DFT results

Q: What does rev-vdW-DF2 give for Hf(MeCp)2Me(OMe) adsorbed on Mo(110), with half a layer of O in threefold hollows (2×1) (0.55 intact molecules per nm²) (remark: at best metastable, as a reacted form is lower in r2SCAN+rVV10)?
A: The shortest interfacial C-Mo bond, adsorbate C to substrate Mo is 2.34 Å.